Crystal; Space group; Functional; Remark; Energy of mixing from Si and Sn in the Fd-3m structure [meV/atom]
Sn7Si; No. 215; r2SCAN+rVV10; doubtful: it includes the strain energy of another functional's geometry; 60.51